r2SCAN gives Ba4Zn5Al in I4mm a 5d-projected local density of states at the Fermi level per eV per barium atom of 0.65, a 3d-projected local density of states at the Fermi level per eV per zinc atom of 0.004 and a 3p-projected local density of states at the Fermi level per eV per aluminum atom of 0.42.
r2SCAN+rVV10 predicts that Cs2NbI4Br2 in I4/mmm has an average spin moment per Nb atom including induced moments of 1 Bohr magnetons.
r2SCAN gives NaRu(CO3)2 in R-3 a maximum sphere-projected spin moment of 0.64 Bohr magnetons.
r2SCAN gives Y2Pt3Cu in P63/mmc a D(EF) of 0.39 per eV per atom.